Q: What does harmonic transition-state theory on optB88-vdW//rev-vdW-DF2 give for the dissociation step Ru(CH2CHCHCH2)(CO)3(ad) → Ru(CO)3(ad) + CH2CHCHCH2(ad) on Ru(0001) precovered with 1.9 × 10¹⁴ CH2CHCHCH2/cm² (in-plane cell area 1.59 nm²) (remark: the same calculation in rev-vdW-DF2 missed its lab check on clean surfaces' barriers; a ligand is bound by another atom than usual; may be too fast, as any rise to the separated fragments isn't counted)?
A: The log10 of the forward rate constant in s⁻¹ (200 °C) is 2.7, the log10 of the forward rate constant in s⁻¹ (300 °C) is 4.5 and the log10 of the forward rate constant in s⁻¹ (400 °C) is 5.8.